Q: What does PBEsol give for a (010)-cut slab of Al2Si2O7 (thickness ≈ 12 Å, indices referred to the ordered cell, Sc substituted for the outermost Al)?
A: The mean NN distance is 1.682 Å, the distance between the outermost atomic planes is 11.22 Å and the minimum distance d_min from a substitution site to any atom in the rest of the slab is 1.958 Å.

Task: estimate the PBEsol result for Ti2Cr2C3 [C2/m].
Answer: lowest zone-center optical phonon frequency (negative if imaginary) 217.4 cm⁻¹

Task: estimate the HSE06 result for a (111)-oriented surface of Co6BSn2 [Fm-3m] (12.9 Å thin film).
Answer: calculated band gap E_g 0.00 eV

Task: estimate the LDA result for CaNi3Cu2 [P6/mmm].
Answer: DOS within ~0.4 eV of E_F 0.984 states/eV per atom

Q: What does HSE06 give for Ca8Mg2Rh [C2/m] (remark: doubtful: it includes the strain energy of another functional's geometry)?
A: The E_f is -0.10 eV atom⁻¹.

Task: estimate the r2SCAN result for N_i⁰ in Pd2Te3 [R-3] (40-site supercell, μ_Pd at the Pd-rich limit) (remark: doubtful).
Answer: defect formation enthalpy ΔH_f 2.72 eV

Q: What does PBEsol give for the (111) surface of Cu3Zn [Pm-3m] (4.2 Å film) (remark: doubtful: the k-mesh, or the interpolation on it, may be too coarse)?
A: The DOS within ~0.2 eV of E_F is 0.378 states/eV per atom.

Task: estimate the PBEsol result for Ru4Al3Ge3 [Cmmm].
Answer: V/N 13.7 Å³/atom

Q: What does HISS give for the (101) surface of B11 TiAg [P4/nmm] (13.5 Å film)?
A: The electron work function is 4.19 eV.

Q: What does rVV10 give for Se_As in SrAsH [P21/m] (substituted fraction x = 1/16) (remark: doubtful: it includes the strain energy of another functional's geometry)?
A: The energy of substitution is -0.26 eV.

Q: What does LDA (VWN) give for a (10-11)-oriented surface of Nb3N2 [R-3c] (8.7 Å thin film) (remark: doubtful: it includes the strain energy of another functional's geometry)?
A: The surface energy γ is 2.83 J/m2.

Task: estimate the AM05 result for Al substituting for Cu in chalcopyrite CuGaS2 [I-42d] (1 in 10) (remark: doubtful: it includes the strain energy of another functional's geometry).
Answer: energy of substitution 1.75 eV

Task: estimate the PBEsol result for vanadium substituting for Sn in a sheet of HfSnPtSe6 (substituted fraction x = 1/4).
Answer: calculated largest spacing between adjacent energy levels near the Fermi level 0.447 eV and calculated E_gap (HOMO-LUMO) 0.000 eV

Q: What does r2SCAN+SOC give for a (10-10)-oriented surface of Hf3Cu4Si2 [P-62m] (21.6 Å thin film)?
A: The DOS within ~0.2 eV of E_F is 0.407 states/eV per atom.

Q: What does r2SCAN give for a neutral Ti vacancy (site 3 of 3) in H2Ti6O13 [C2/m] (42-atom cell) (remark: doubtful: two programs disagree under PBEsol)?
A: The net spin magnetic moment per cell is 2 μB and the maximum spin magnetic moment on a single atom is 0.615 μB.

Q: What does r2SCAN give for the (001) surface of scheelite LuNbO4 [I41/a] (5.4 Å film)?
A: The surface energy γ is 1.00 J/m2.

Task: estimate the r2SCAN result for Ni_Co in Rh7Co [Fm-3m] (substituted fraction x = 1/4) (remark: not the ground state).
Answer: DOS within ~0.4 eV of E_F 1.146 states/eV per atom, spin polarization ratio near the Fermi energy -7.17 %, net spin magnetic moment per cell 15.56 μB and maximum spin magnetic moment on a single atom 2.349 μB

Q: What does r2SCAN give for the (110) surface of Gd2OS2 [P21/c] (10.6 Å film)?
A: The calculated band gap E_g is 2.33 eV.

Q: What does r2SCAN give for S_N (site 1 of 2) in Hf4SiN3 [P63/mmc] (substituted fraction x = 1/18) (remark: doubtful: the k-mesh, or the interpolation on it, may be too coarse)?
A: The DOS within ~0.4 eV of E_F is 0.357 states/eV per atom.

Task: estimate the LDA result for a (11-20)-oriented surface of NaLiCuF6 [P312] (5.0 Å thin film).
Answer: DOS within ~0.2 eV of E_F 0.630 states/eV per atom and maximum spin magnetic moment on a single atom 0.000 μB

Task: estimate the SG4 result for Ta_Ti (3-fold site) in Hf2Ti3Al2C3 [R-3m] (substituted fraction x = 1/12) (remark: doubtful: it includes the strain energy of another functional's geometry).
Answer: energy of substitution 0.04 eV

Task: estimate the rVV10 result for a (10-10)-oriented surface of Zr3Co2PtAl3 [P-62m] (6.0 Å thin film).
Answer: electron work function 3.78 eV

Task: estimate the r2SCAN result for a (010)-oriented surface of BaCu2P4 [Fddd] (10.0 Å thin film).
Answer: mean NN distance 2.362 Å, film thickness measured between the outermost atomic centers 8.966 Å and shortest interatomic distance 2.188 Å

Task: estimate the PBEsol result for a (0001)-oriented surface of Bi3Se3O [P63/m] (12.1 Å thin film).
Answer: electron work function 3.96 eV